Calculated properties

PET-OMat-S (machine-learned potential) predicts that a (100) slab of Ba-Ag-Al compound BaAg2Al2 in P4/nmm, no. 129 (9.2 Å film) has a surface energy of 0.6 J/m2.

r²SCAN-L predicts that a fluorite protactinium dioxide(110) slab (7.6 Å film) (remark: doubtful: it includes the strain energy of another functional's geometry) has a surface energy of 1.4 J/m2.

MACE-MPA-0 (machine-learned potential) predicts that a (110) slab of hafnium zinc oxide (Hf3ZnO) in Cmcm, no. 63 (6.4 Å film) has a surface energy of 1.8 J/m2.

GGA-PBEsol predicts that a (11-20) slab of molybdenum manganese gallium carbide (MoMnGaC) in P-3m1, no. 164 (5.9 Å film) has a surface energy of 2.4 J/m2.

r2SCAN meta-GGA predicts that the (010) surface of AgHg2InS4 in Cm (4.1 Å film) has a surface energy of 0.2 J/m2.

MACE-MPA-0 (machine-learned potential) predicts that the (010) surface of Rh2B in Pnma (3.8 Å film) has a surface energy of 1.5 J/m2.

HISS predicts that a Pb2Sn2S3Te(100) slab in P-1, no. 2 (6.9 Å film) (remark: doubtful: it includes the strain energy of another functional's geometry) has a surface energy of 0.5 J/m2.

r2SCAN meta-GGA gives a (10-10) slab of Ti-Al compound Ti2Al in P-62m, no. 189 (17.3 Å film) a surface energy of 1.9 J/m2.

DFT-LDA predicts that the (11-20) surface of BaIrGaO6 in P312 (5.2 Å film) (remark: doubtful: it includes the strain energy of another functional's geometry) has a surface energy of 0.8 J/m2.

HSE06 hybrid DFT gives a (100) slab of Sr-Pd-Au-Sn compound SrPdAuSn2 in P4/nmm, no. 129 (7.0 Å film) (remark: doubtful: it includes the strain energy of another functional's geometry) a surface energy of 0.8 J/m2.

GGA-PBEsol gives a (11-20) slab of zinc tungsten nitride (ZnWN2) in P63/mmc, no. 194 (4.3 Å film) a surface energy of 2.7 J/m2.

r2SCAN meta-GGA gives a lithium zinc germanate(010) slab in Pmn21, no. 31 (11.0 Å film) a surface energy of 0.6 J/m2.